Computed values

compound, symmetry, case, functional, result
Sn2S3Te, "P-3m1, no. 164", -, rVV10, mean atomic volume 26 Å3/atom
tin silicide SnSi7, "P-4m2, no. 115", -, PET-MAD-S 1.6 (machine-learned potential), mean atomic volume 22 Å3/atom
zinc-blende CdSe, -, -3% [110] uniaxial strain, LDA, minimum optical phonon frequency ω_min at the Γ point (imaginary modes negative) 177.0 cm⁻¹
Mg2Zn2S3Se, "P3m1, no. 156", -1% [11-20] uniaxial strain, HSE12s, calculated band gap 3.0 eV